DFT results

[r2SCAN+rVV10] clean (2 × 1) Si(001) surface, band of the scissor of AsH2 bonded to Si (one mode per cell) at the reacting site after the step AsH3(g) → AsH2* + H* (at the two atoms of one dimer (bare Si and bare Ge)), 2.4 nm² per periodic cell (remark: the product may have lower forms): harmonic wavenumber = 969 cm-1, harmonic wavenumber with D in place of H = 690 cm-1
[ωB97X-D3(BJ)] gaseous TiCl2Br, name: bromodichlorotitanium: harmonic wavenumber (mode 1 of 6 in ascending order) = 80 cm-1, harmonic wavenumber (mode 2 of 6 in ascending order) = 82 cm-1, harmonic wavenumber (mode 3 of 6 in ascending order) = 94 cm-1, harmonic wavenumber (mode 4 of 6 in ascending order) = 310 cm-1, harmonic wavenumber (mode 5 of 6 in ascending order) = 468 cm-1, harmonic wavenumber (mode 6 of 6 in ascending order) = 512 cm-1
[r2SCAN+rVV10] α-cristobalite SiO2(101) surface with 4.9 single silanol groups per nm², band of the O-H stretch of OH bonded to Hf (the highest in wavenumber of 3 such; one mode per cell) at the reacting site before the step Hf-O-H* + ZrCl4 → Hf-O-ZrCl3* + HCl (earlier: HfCl4 binds at O-H and loses Cl as HCl, then H2O replaces the grafted group's Cl with OH, releasing HCl (three times)), 1.6 nm² per periodic cell (remark: such values missed their lab check in r2SCAN+rVV10): harmonic wavenumber = 3928 cm-1, anharmonic wavenumber (Morse estimate) = 3743 cm-1, harmonic wavenumber with D in place of H = 2864 cm-1
[RPBE at r2SCAN's lattice] Ga1 In1 O4 Zn1 [P2/m], N_O–V_In, Ga and Zn ordered in rows, charge +4, C1 symmetry, local vibrational mode: the 3rd highest of 5, mainly a stretch of O-N (remark: its lab check passed, but had no case like this; the structure may be metastable in r2SCAN): harmonic wavenumber = 992 cm-1